We ran r²SCAN on Pb2ZnMoO6 [R3m] and found that its D_calc is 8.50 g cm⁻³, its signed distance to the hull of all other phases (positive above) is 89 meV per atom and its cohesive energy is 4.65 eV atom⁻¹.

When RuPtBe2 [Fm-3m] is calculated with phonons alone in PBEsol, at 300 K, the electron λ_mfp(300 K) is 7.3 nm.

We ran r2SCAN+rVV10 on SbTe2 [P-3m1] and found that its cell volume per atom is 31.7 Å³ per atom.

When Ag2HgI4 [I-42m] is calculated with r²SCAN, the net magnetic moment μ is 0.00 μB per atom.

We ran r²SCAN on Dy2Tl5In [Amm2] and found that its D_calc is 11.61 g cm⁻³, its signed distance to the hull of all other phases (positive above) is 69 meV per atom and its N(E_F) is 0.41 per eV per atom.

When K2Pd3Te4 [Fmmm] is calculated with r2SCAN+rVV10, the cell volume per atom is 29.2 Å³ per atom.

We ran r2SCAN+D4 on tellurium dibromide [Cmcm] and found that its net magnetic moment μ is 0.00 μB per atom.

When K2LuF5 [Cmcm] is calculated with r²SCAN, the electronic dielectric constant is 2.07.